Calculated properties

Within GGA-PBEsol, Co₂FeSi₂ (space group #51) is found to have a heat of formation of -0.4 eV atom⁻¹.